- Li2MnSeO6 (space group Pnn2): PBE+U cell parameter a 4.828 Å, b-axis lattice constant 4.925 Å, c 8.061 Å